Calculated properties

[DFT (PBEsol)] SrS3 in P-421m: me* = 0.54 m₀